Simulation summary

- CaCuTeO5 (C2/c): r²SCAN volume per atom 12.5 Å³ per atom
- FrZnI$_3$ (Cmc2$_1$, No. 36): r2SCAN+rVV10 volume per atom 42.4 Å³ per atom
- ZrAu$_2$ (P6/mmm, No. 191): r²SCAN volume per atom 18.5 Å³ per atom
- VFeNi$_6$ (P4/mmm, No. 123): r²SCAN volume per atom 10.8 Å³ per atom
- VBr$_2$·2H$_2$O (C2/m, No. 12): r2SCAN+U+rVV10 volume per atom 13.9 Å³ per atom
- CoFeCrO$_4$ (P4$_1$, No. 76): r2SCAN+U volume per atom 10.4 Å³ per atom
- Ti2Cr4Si3C3 (C2/c): r²SCAN volume per atom 11.2 Å³ per atom
- Ba$_3$Ta$_2$O$_7$ (Cmmm, No. 65): r2SCAN+rVV10 volume per atom 18.3 Å³ per atom
- La$_4$IrTe$_2$Se (P2/m, No. 10): r2SCAN+rVV10 volume per atom 30.9 Å³ per atom
- RhVO$_4$ (Cmmm, No. 65): r²SCAN volume per atom 10.0 Å³ per atom
- Cs3Ba2NpO6 (C2/m): r²SCAN volume per atom 21.8 Å³ per atom
- K4Au3I (R-3m): r²SCAN volume per atom 33.0 Å³ per atom
- Rb$_2$NiPd$_2$S$_4$ (Fmmm, No. 69): r²SCAN volume per atom 24.3 Å³ per atom
- LaSc2Ag2In2 (R-3m): r²SCAN volume per atom 24.3 Å³ per atom
- Sc$_2$CoAl$_4$Ge$_2$ (I4/mmm, No. 139): r²SCAN volume per atom 16.8 Å³ per atom
- BaCoO2Cl (Cmcm): r2SCAN+U volume per atom 20.7 Å³ per atom